HSE06 run on N on O's site with added H near the interface of amorphous Al2O3 on ZnO(11-20), 2.3 Å into the ZnO from interface 1 (remark: one site in one model; shallow levels aren't counted; the passivant doesn't stay bonded at the defect; a more oxidized form may be more stable) finished: equilibrium charge state with EF = E_VBM of ZnO = 4 e, stable charge state at the CBM of ZnO = 0.00 e